First-principles data

[r2SCAN-D4//ωB97X-D3(BJ)] gas-phase dissociative electron attachment e⁻ + Si(OH)(OtBu)2 → Si(OH)(OtBu) + OtBu⁻ (remark: not checked against measurements): thermochemical threshold energy at 0 K = 1.33 eV
[r2SCAN+rVV10] Ir(111) with 1.0 F per nm² on its terrace, etch step *IrF + *F → IrF2(g) (the Ir is an adatom, and takes F from the terrace), 1.02 nm² cell (remark: not checked against measurements; the open-shell product is less sure): reaction energy (to the separated products) = 4.32 eV, desorption energy of the gaseous product = 3.94 eV
[DFT (r2SCAN)] N-on-O substitutional defect near the amorphous Al₂O₃/amorphous InGaZnO₄ heterointerface, 2.5 Å into the a-InGaZnO₄ from interface 1 (remark: one site in one model; the glass itself may hold the carrier; a nearby site is lower; a lower state of another sort isn't counted; includes a wider rearrangement of the stack; the same calculation in HSE06 missed its lab check): transition level above valence band of amorphous InGaZnO4 (+2/+1) = 0.84 eV
[HSE06 + transition-state theory with a kT/h prefactor] a Ga dangling bond (backed by two As and one O) near the interface of Al2O3 on Ga-terminated GaAs(001), 0.8 Å into the GaAs from interface 1, the upper cation-terminated (001) face of GaAs against Al2O3, total charge 0, reaction: Ga• + H2O → Ga-OH + H (remark: one path at one site in one model; the released atom ends up bonded, not free; an end point may not be fully relaxed; more than one step, with one saddle converged; not checked against measurements): log10 of the zero-point-corrected forward rate per second (at 125 °C) = 4.4, log10 of the zero-point-corrected forward rate per second (at 400 °C) = 8.1
[optB88-vdW//rev-vdW-DF2] reaction MoO2Cl2(g) + 5 SiH3CH3(g) → MoSi2(s) + SiCl2(g) + 2 SiO(g) + 15/2 H2(g) + 5 CH3(g) (remark: this method missed its lab check, putting depositions too far uphill): electronic reaction energy = 12.52 eV, reaction free energy with each gas at 1 bar (200 °C) = 5.84 eV, reaction free energy with each gas at 1 bar (300 °C) = 4.64 eV, reaction free energy with each gas at 1 bar (400 °C) = 3.43 eV
[HISS] Si dangling-bond defect of the N_2O≡Si type near the interface of Si₂N₂O on Si(001), 3.5 Å into the amorphous Si2N2O from interface 1, total charge 0, reaction: Si• + H2 → Si-H + H (remark: one path at one site in one model; not checked against measurements): forward barrier = 0.24 eV, reverse barrier = 0.15 eV, reaction energy (final less initial state) = 0.09 eV
[DFT (r2SCAN)] GaAs in F4̄3m, cleavage along the (110) plane (remark: this method missed its lab check; leaves out plastic flow and lattice trapping): Griffith mode-I fracture toughness (lowest over the crack front's directions) = 0.405 MPa m^0.5, Griffith mode-I fracture toughness (highest over the crack front's directions) = 0.434 MPa m^0.5
[PW6B95-D3(BJ)//ωB97X-D3(BJ)] metathesis reaction PtF₆ + Al(CH₃)₃ → Pt(CH₃)F₅ + Al(CH₃)₂F in the gas phase (remark: not checked against measurements; a species has a lower, rearranged form; strong spin-orbit coupling is left out; a species is a high-lying triplet, not what would really form): reaction enthalpy at 298 K = -307.1 kJ/mol
[PBEsol on rescaled r2SCAN geometries] TiSi2 in Fddd, C trapped at a vacancy of Ti, C next to 4 Si, including the vacancy's formation, C taken from CH4 with release of H2, removed Ti referred to the pure element (remark: not checked against measurements): solution energy (without zero-point energy) = 6.88 eV, solution energy (with zero-point energy from r2SCAN) = 6.32 eV
[r2SCAN+rVV10] monoclinic (P21/c) Hf0.5Zr0.5O2 with La on 3.12% of the cation sites, Y on 3.12% of the cation sites and compensating vacancies on 1.56% of the O sites, stress-free, one quasi-random Hf15Zr15LaYO63 cell: mean Born effective charge of La = 4.32 e, mean Born effective charge of Hf = 5.17 e, mean Born effective charge of Zr = 5.22 e, mean Born effective charge of Y = 3.96 e, mean Born effective charge of O = -2.60 e
[r2SCAN+rVV10] unsupported 8-cation-layer ZrO₂ (1̄01) slab cleaved from the monoclinic P21/c phase, both in-plane lattice parameters strained by +1.5%, bare faces (remark: not checked against measurements): mean bond length in cation layer 1 (counted from the surface, mean of both faces) = 2.048 Å, mean bond length in cation layer 2 (counted from the surface, mean of both faces) = 2.149 Å, mean bond length in cation layer 3 (counted from the surface, mean of both faces) = 2.177 Å, mean bond length in cation layer 4 (counted from the surface, mean of both faces) = 2.150 Å
[a mean-field microkinetic model on rev-vdW-DF2 (worse than guessing on published processes)] Rh growth on Rh(111) by thermal ALD with alternating pulses of Rh(acac)3 and Si₂H₆, doses: 10 Pa for 2 s then 100 Pa for 10 s, with 5 s purges, acac: acetylacetonate (remark: this model missed its lab check; the model has no sink for the precursor's carbon, so any that stays limits growth; no growth of Rh, with solid Rh3Si4 favoured; that may be false, as this functional puts deposition too far uphill): net Rh growth per cycle (100 °C) = 0.00 atoms/nm²
[rev-vdW-DF2//r2SCAN+rVV10] bare Ru(0001) slab, reaction Si(OH)(OtBu)3 → Si(OH)(OtBu)2* + OtBu* (Si(OH)(OtBu)3 = tris(tert-butoxy)(hydroxy)silane), A = 1.01 nm² per cell (remark: not checked against measurements): reaction energy (from the separated reactants to the adsorbed products, with the surface annealed) = -2.08 eV
[HSE06 on r2SCAN geometries] In-Ga-O in the amorphous phase (In:Ga at. ratio 2:1), 108 O atoms, defect-free quenched configuration #2 (remark: such values missed their lab check; a learned potential made the glass): mean size of the quadrupole coupling C_Q of ¹⁷O (over all) = 3.53 MHz, mean size of the quadrupole coupling C_Q of ¹⁷O (over the 45 bonded to 3 metals) = 4.86 MHz, mean size of the quadrupole coupling C_Q of ¹⁷O (over the 61 bonded to 4 metals) = 2.62 MHz
[ωB97M-V//ωB97X-D3(BJ)] gas-phase dissociative ionization e⁻ + GeMe3(NMe2) → GeMe3 + NMe2⁺ + 2 e⁻ (remark: not checked against measurements; a ground state's spin is unsure; the ion is taken intact, though it has a lower isomer): thermochemical threshold energy at 0 K = 12.05 eV
[r2SCAN+rVV10] α-cristobalite SiO2(101) with 4.9 single silanols per nm², reaction O-Hf(OiPr)3* + H2O → O-Hf(OH)(OiPr)2* + iPrOH (co-reactant's ligand exchange; following O-H* + Hf(OiPr)4 → O-Hf(OiPr)3* + iPrOH; the grafted Hf is bonded to one O and one OH of the surface), 1.63 nm² cell (remark: this method missed its lab check on barriers; the reference surface relaxed to a lower form): activation barrier (from the adsorbed state) = 0.43 eV, transition-state energy (relative to the separated reactants) = -0.47 eV, reverse barrier (from the adsorbed products) = 0.25 eV, overall barrier (largest rise from any state to a later one, desorption included) = 1.06 eV
[rev-vdW-DF2] Mo(110) with adsorbed SiBr₄ and no other surface species or termination layer, coverage 0.89 per nm², reacted: split into SiBr (on Mo) and 3 × Br (on Mo), 3 Br-Si bonds opened: shortest bond from adsorbate Si to surface Mo = 2.46 Å
[r2SCAN+rVV10] Sc-substituted wurtzite AlN (27.1% cation-site substitution), (0001) film, 0% biaxial strain, Al₃₅Sc₁₃N₄₈ SQS cell, homogeneous polarization switching via the h-BN-like structure: volume per cation site (at the transition state) = 20.17 Å³, c/a ratio (at the transition state) = 1.384, calculated band gap (at the transition state) = 2.0 eV
[r2SCAN+rVV10] amorphous Al₂O₃ with 7.2×10¹⁴ F atoms/cm², reaction Al* + 3 F* + Zn(C2H5)2(g) → Al vacancy + AlF2(C2H5)(g) + ZnF(C2H5)(g) at a top Al atom (originally bonded to 2 O and 2 F), surface area of 1.11 nm² per cell (remark: this method missed its lab check on which materials etch; one patch of a glass that a learned potential made; the surface is metastable, as it has a lower form): overall reaction energy per atom removed = 3.87 eV
[DFT (r2SCAN)] amorphous Ga-Zn oxide (Ga:Zn = 1:5), O atom (neighbours Ga at 1.85 Å (which has 3 O), Ga at 1.88 Å (4 O), Zn at 1.93 Å (4 O); 3.45 Å from the defect) at an O vacancy (charge +1; the missing O was bonded to 1 Ga and 2 Zn; nearest metals Ga at 1.8 Å, Zn at 2.0 Å, Zn at 2.7 Å, Zn at 2.8 Å and Zn at 2.8 Å) (remark: a learned potential made the glass; this form is never the stable one in HSE06): net s spin on the atom (in its PAW sphere) = 0.004 electrons, net p spin on the atom (in its PAW sphere) = 0.045 electrons
[DFT (r2SCAN)] K at the Σ7 (321)[-111] symmetric tilt grain boundary in fcc Au, most stable site, one solute atom per 0.95 nm²: shortest K-Au distance from the solute = 3.02 Å, Bader charge of the K solute = 0.73 e, Voronoi volume of the K solute = 22.4 Å³
[r2SCAN+rVV10//rev-vdW-DF2] reaction Ni(acac)2(g) + 4 SiH2I2(g) → NiSi2(s) + 2 CH3C(O)CHCCH2(g) + 2 SiI2(g) + H2(g) + 2 H2O(g) + 4 HI(g), acac: acetylacetonate (remark: this method missed its lab check, putting depositions too far uphill): electronic reaction energy = 8.37 eV, reaction free energy with each gas at 1 bar (200 °C) = 3.61 eV, reaction free energy with each gas at 1 bar (300 °C) = 2.70 eV, reaction free energy with each gas at 1 bar (400 °C) = 1.79 eV
[ωB97M-V//ωB97X-D3(BJ)] gas-phase dissociation Mo(iPrCp)2H2⁺ → Mo(iPrCp)H2⁺ (rearranged) + iPrCp (remark: not checked against measurements): dissociation energy at 0 K = 5.36 eV
[r2SCAN+rVV10] AlMe2Cl adsorbed on bare rutile SnO2(110), adsorbed without dissociation, 0.78/nm² (remark: not checked against measurements; depends on the slab's thickness; counts from the monomer, though the vapour can be largely dimers; at best metastable, as a reacted form is lower in r2SCAN+rVV10): adsorption energy (negative if bound) = -2.97 eV